Simulation summary

## rhombohedral Dy2Fe14Al3 (R3m, No. 160), (11-23) slab
DFT-r2SCAN results
surface formation energy: 1.95 J/m^2

## tetragonal Tl2ZnSnSe4 (I-42m, No. 121), (110) slab
DFT-r2SCAN results
remark: may be polar
surface formation energy: 0.53 J/m^2